According to r²SCAN, Na2GeTeO6 in R-3 (on the lattice of Na2TiTeO6) (remark: without LO-TO splitting) has a highest phonon wavenumber at q = 0 (without LO–TO splitting) of 767 cm^-1.

According to HSE, Cd2Zn2SeTe3 in R3m has a theoretical minimum direct energy gap of 1.367 eV.

According to r²SCAN, HfPdNiGa in F-43m has a formation energy from the elements of -0.63 eV/atom.

In the lab, CaTiO3 (perovskite, Pnma) shows a formation enthalpy of -1658.5 kJ/mol (298 K). According to r²SCAN, CaTiO3 (calcium titanate) in R3c has a formation energy from the elements of -3.48 eV/atom.

At the r2SCAN+SOC level, VWS2Se2 in Cm shows a DOS within ~0.2 eV of EF of 0.466 states/eV per atom.

At the HSE level, RbLiO in P4/nmm (remark: doubtful: it includes the strain energy of another functional's geometry) shows a formation energy from the elements of -1.38 eV/atom.

According to SevenNet-0 (machine-learned potential), Y2ZnGeO6 in R3 has a B0 of 115 GPa.

At the EV93 level, BeCd2S2Se in I-4m2 shows a one-third of the trace of the high-frequency dielectric tensor of 5.638 and a n∞ (orientational average) of 2.374.

According to PET-OMat-S (machine-learned potential), CoAlGe in P4/nmm (+2% biaxial strain parallel to (110), zero out-of-plane strain) (remark: without LO-TO splitting) has a highest phonon wavenumber at q = 0 (without LO–TO splitting) of 314 cm^-1.

At the HSE level, HfZrTi2As2 in I4mm shows a second-order elastic constant C33 of 282.5 GPa, a second-order elastic constant C44 of 72.62 GPa, a Poisson's ratio (Voigt–Reuss–Hill average) of 0.274, a longitudinal acoustic velocity (polycrystalline average) of 5.606 km/s, a polycrystalline shear wave velocity of 3.126 km/s and a θD from elastic constants of 400.4 K.

At the PBEsol+DMFT level, BaLaCuO4 in I4mm (biaxial ε∥ = +3%, (001) plane) shows a maximum PM-phase persistent d-shell moment of 0.150 Bohr magnetons, a largest instantaneous d-shell moment m_inst of 0.936 Bohr magnetons and an effective mass enhancement of 1.365.

At the BEEF-vdW level, InAgAs2 in P2/m shows a V/N of 24.7 Å3/atom.

At the AM05+SOC level, MgHf2Ir in Fm-3m shows a formation energy from the elements of -0.31 eV/atom.

At the GGA-PBEsol level, La2O2ClBr in P4mm shows a lowest zone-center optical phonon frequency (negative if imaginary) of 95.34 cm^-1, a one-third of the trace of the high-frequency dielectric tensor of 4.666, a n∞ (orientational average) of 2.160 and a refractive index difference ne − no of -0.053.

According to MS2, LaPdGe2Si in I4mm (+2% biaxial strain parallel to (100), zero out-of-plane strain) has a DOS within ~0.2 eV of EF of 0.258 states/eV per atom.

At the GGA-PBEsol level, CdPb3Sn2S6 in Pm shows a density ρ of 6.665 g/cc, an average nearest-neighbor distance ⟨dNN⟩ of 2.784 Å, a unit cell dimension a of 5.829 Å, a unit cell dimension b of 4.062 Å, a unit-cell edge length c of 12.24 Å and an angle between the a and c axes of the conventional cell of 90.26 degrees.